| Crystal | Space group | Method | Result |
|---|---|---|---|
| AgV$_{2}$O$_{6}$ | No. 2 | r²SCAN+U | magnetic moment 0.0 μB per atom |
| TiZn$_{2}$Ga | No. 123 | DFT (r2SCAN) | density 7.04 g/cm³; energy above competing phases -28 meV/atom; cohesive energy 2.99 eV/atom; states at Fermi level 0.34 per eV per atom |
| CaRh$_{3}$(001) | No. 12 | DFT (r2SCAN) | surface energy 1.6 J/m² |
| ZrOTe(001) | No. 129 | r²SCAN+rVV10 | semilocal electron affinity 4.62 eV; semilocal ionisation energy 5.48 eV |